NbCu3 (P4/nmm) (on the lattice of NbAu3) was studied in r2SCAN+SOC, where its density of states N(E) averaged over approximately EF ± 0.2 eV equals 0.690 states/eV per atom.
NbV2C (Cmcm) was studied in PBEsol, where its density of states N(E) averaged over approximately EF ± 0.2 eV equals 0.516 states/eV per atom.
GaPtSr (P-6m2, no. 187) was studied in mBEEF, where its density of states N(E) averaged over approximately EF ± 0.2 eV equals 0.559 states/eV per atom and its ⟨vF⟩ equals 5.733 10⁵ m/s.
Within HSE06, OsLuH6 (R-3m, no. 166) is found to have a density of states N(E) averaged over approximately EF ± 0.2 eV of 0.039 states/eV per atom and a spin polarization near EF of -55.43 %.
Within LDA, NbHgI4 (C2/m) (remark: doubtful: it relaxed to a cell whose proportions differ from the given one's by over 8%) is found to have a density of states N(E) averaged over approximately EF ± 0.2 eV of 0.584 states/eV per atom, a Hill shear modulus of 13.59 GPa, an isotropic Young's modulus in the Voigt–Reuss–Hill (VRH) scheme of 34.53 GPa and a Poisson's ratio νH in the Hill approximation of 0.270.
AlHf3N2 (Immm, no. 71) was studied in HISS+SOC, where its density of states N(E) averaged over approximately EF ± 0.2 eV equals 0.230 states/eV per atom.
Within PBEsol, AlGaIn3Sb5 (R3m, no. 160) is found to have a density of states N(E) averaged over approximately EF ± 0.2 eV of 0.038 states/eV per atom, a Hill shear modulus of 23.16 GPa, an isotropic Young's modulus in the Voigt–Reuss–Hill (VRH) scheme of 59.53 GPa, a stiffness matrix element C11 of 80.09 GPa, a stiffness matrix element C12 of 31.01 GPa and a stiffness matrix element C13 of 26.06 GPa.
Within LDA, V3W2C5 (P-6m2, no. 187) is found to have a density of states N(E) averaged over approximately EF ± 0.2 eV of 0.686 states/eV per atom.
Al2Hf3B4 (R32, no. 155) (uniaxial strain ∥ [1-100]: +1.6%) was studied in r2SCAN+SOC, where its density of states N(E) averaged over approximately EF ± 0.2 eV equals 0.111 states/eV per atom, its strain energy Es equals 2.902 meV atom⁻¹ and its σ (uniaxial, tension positive) equals 4.632 GPa.
Within rVV10, Mo3S5Te (P3m1, no. 156) is found to have a density of states N(E) averaged over approximately EF ± 0.2 eV of 0.412 states/eV per atom, a Hill shear modulus of 27.33 GPa, an isotropic Young's modulus in the Voigt–Reuss–Hill (VRH) scheme of 69.60 GPa, a stiffness matrix element C11 of 163.0 GPa, a stiffness matrix element C12 of 14.22 GPa and a stiffness matrix element C13 of 27.62 GPa.
Within BLYP+U, CdRuSr2O6 (C2/m, no. 12) is found to have a density of states N(E) averaged over approximately EF ± 0.2 eV of 0.510 states/eV per atom, a spin polarization near EF of 99.72 % and a largest single-site spin moment (m_max) of 1.271 μ_B.
SnNi4Lu (F-43m, no. 216) was studied in rMS-RPBEl, where its density of states N(E) averaged over approximately EF ± 0.2 eV equals 0.796 states/eV per atom.
Within rMS-RPBEl, PtMnTaTi (F-43m, no. 216) is found to have a density of states N(E) averaged over approximately EF ± 0.2 eV of 1.101 states/eV per atom and a ⟨vF⟩ of 3.110 10⁵ m/s.
Within r2SCAN+rVV10, Hf2N2Te (P63/mmc) is found to have a density of states N(E) averaged over approximately EF ± 0.2 eV of 0.074 states/eV per atom.
Within LDA, AgCsAsCl6 (C2, no. 5) (uniaxial strain ∥ [001]: -0.5%) (remark: doubtful: the average over energy may be far from the value at the Fermi level itself, and can even change the other way) is found to have a density of states N(E) averaged over approximately EF ± 0.2 eV of 0.572 states/eV per atom.
SnLiCa (I4/mmm, no. 139) (constrained to the CaLiBi lattice) was studied in r2SCAN+SOC (remark: doubtful), where its density of states N(E) averaged over approximately EF ± 0.2 eV equals 0.647 states/eV per atom.
NiAl4Si (P4/mmm) was studied in TM, where its density of states N(E) averaged over approximately EF ± 0.2 eV equals 0.346 states/eV per atom.
Within HSE06, In4S3 (R-3m, no. 166) (remark: doubtful) is found to have a density of states N(E) averaged over approximately EF ± 0.2 eV of 0.260 states/eV per atom.
Within HSE06, Al4Ni3Fe (P4/mmm, no. 123) (-1.2% (100) biaxial strain) is found to have a density of states N(E) averaged over approximately EF ± 0.2 eV of 0.227 states/eV per atom, a strain energy Es of 2.705 meV atom⁻¹ and a direction-averaged in-plane stress σip (positive for tension) of -2.910 GPa.
Within r2SCAN, InTa2C (R3m, no. 160) (constrained to the Hf2InC lattice) is found to have a density of states N(E) averaged over approximately EF ± 0.2 eV of 0.405 states/eV per atom and a ⟨vF⟩ of 4.821 10⁵ m/s.
SnY2C (R-3m, no. 166) was studied in r2SCAN+SOC, where its density of states N(E) averaged over approximately EF ± 0.2 eV equals 0.280 states/eV per atom and its ⟨vF⟩ equals 6.471 10⁵ m/s.
Au4Nb (I4/m, no. 87) was studied in HSEsol, where its density of states N(E) averaged over approximately EF ± 0.2 eV equals 0.581 states/eV per atom.
ZnSe (Fm-3m, no. 225) was studied in TM, where its density of states N(E) averaged over approximately EF ± 0.2 eV equals 0.302 states/eV per atom and its ⟨vF⟩ equals 4.444 10⁵ m/s.
Within BLYP, Al3Nb2Hf2 (P6/mmm, no. 191) is found to have a density of states N(E) averaged over approximately EF ± 0.2 eV of 0.864 states/eV per atom.
Within rev-vdW-DF2, MgLa3Y2 (P4/mmm) is found to have a density of states N(E) averaged over approximately EF ± 0.2 eV of 1.444 states/eV per atom.
CdZr5 (P4/mmm, no. 123) was studied in PBEsol, where its density of states N(E) averaged over approximately EF ± 0.2 eV equals 1.074 states/eV per atom, its Hill shear modulus equals 35.48 GPa, its isotropic Young's modulus in the Voigt–Reuss–Hill (VRH) scheme equals 94.77 GPa, its stiffness matrix element C11 equals 149.0 GPa, its stiffness matrix element C12 equals 53.47 GPa and its stiffness matrix element C13 equals 82.11 GPa.
Within HSE06, Ru2BaGeP (I4mm, no. 107) is found to have a density of states N(E) averaged over approximately EF ± 0.2 eV of 0.325 states/eV per atom, a Hill shear modulus of 56.69 GPa, an isotropic Young's modulus in the Voigt–Reuss–Hill (VRH) scheme of 136.1 GPa, a stiffness matrix element C11 of 202.3 GPa, a stiffness matrix element C12 of 70.34 GPa and a stiffness matrix element C13 of 39.25 GPa.
Within LDA, TiW2NbC4 (Pmm2) is found to have a density of states N(E) averaged over approximately EF ± 0.2 eV of 0.375 states/eV per atom.
Within PBEsol, AuPt5 (P4/mmm, no. 123) (under 5 GPa pressure) is found to have a density of states N(E) averaged over approximately EF ± 0.2 eV of 1.455 states/eV per atom.
Ta2VFeCo2 (C2/m) was studied in rVV10, where its density of states N(E) averaged over approximately EF ± 0.2 eV equals 1.152 states/eV per atom.
ZrHfGeP (R3m, no. 160) was studied in r2SCAN, where its density of states N(E) averaged over approximately EF ± 0.2 eV equals 0.659 states/eV per atom, its ⟨vF⟩ equals 3.014 10⁵ m/s, its polarization-averaged intraband plasma energy equals 3.013 eV, its basal-plane Drude plasma energy ħω_p equals 3.183 eV, its Drude ħω_p (c-axis component) equals 2.639 eV and its ρ × λ (directional average) equals 17.02 10⁻¹⁶ Ω m².
Within LDA, CuAgLaCa (F-43m, no. 216) is found to have a density of states N(E) averaged over approximately EF ± 0.2 eV of 0.703 states/eV per atom, a ⟨vF⟩ of 4.328 10⁵ m/s, a Hill shear modulus of 23.54 GPa, an isotropic Young's modulus in the Voigt–Reuss–Hill (VRH) scheme of 62.50 GPa, a stiffness matrix element C11 of 86.21 GPa and a stiffness matrix element C12 of 47.47 GPa.